{"formula": "PbK2STe", "sg": "No. 11", "xc": "PBEsol", "average electron effective mass [m₀]": 0.35}
{"formula": "Hf2Te2Se5S3", "sg": "P1", "xc": "r²SCAN+D3(BJ)", "remark": "doubtful", "average electron effective mass [m₀]": 0.18}
{"formula": "ordered Mg0.2Hg0.2Zn0.6S", "sg": "No. 160", "xc": "r2SCAN", "average electron effective mass [m₀]": 0.20}
{"formula": "HfRb2Cl4Br2", "sg": "No. 139", "xc": "HSE06", "remark": "doubtful", "average electron effective mass [m₀]": 1.44}